Calculated properties

crystal	space group	system	functional	remark	result
SrRuO3	Pnma	dilute Ni solute	r²SCAN	it replaces Ru	solution energy at the solubility limit -0.11 eV; ΔV -1.1 Å³ per solute atom; magnetic moment of the solute atom 1.6 μB
SrCa2LaAu4 (01-12)	R-3m	terminated by half a plane of Ca, with 2 Au beneath	r²SCAN	-	WF 2.76 eV
AgCuAl2Te4 (110)	I-4	Te-terminated, with CuAlTe beneath, from the bulk band edges	HSE	-	E_vac − E_VBM 5.56 eV
InSbO4	P21/c	Mg on In's site	r2SCAN with HSE06 band edges	further charges may be stable	free-to-bound emission linewidth at 300 K (electron capture in charge state 0) 0.63 eV